With r²SCAN, we obtain for SrMg2RhZn (P4/mmm) (remark: metallic, and in good metals electrons carry most of the heat) a B/G ratio of 3.16, a longitudinal speed of sound of 4.25 km/s, a transverse sound velocity of 2.01 km/s, a Debye sound velocity v$_D$ of 2.26 km/s, a Debye temperature T$_D$ of 232 K and an amorphous limit of the lattice thermal conductivity of 0.55 W/m·K.